First-principles data

compound & case & theory & remark & ¹⁷O NMR quadrupolar coupling parameter C_Q [MHz] & electric-field-gradient (EFG) asymmetry η \\
\hline
a-InGaZnO$_{4}$ & O atom (bonded to 1 In, 1 Ga and 2 Zn; 2.85 Å from the defect) at interstitial H (charge -1; as H on metal; nearest metals Ga at 1.6 Å, Zn at 1.8 Å, Zn at 2.9 Å, Zn at 3.2 Å and Zn at 3.3 Å) & DFT (r2SCAN) & such values missed their lab check; a learned potential made the glass; the structure isn't a minimum in HSE06; usually not the lowest form at this charge & -2.29 & 0.78 \\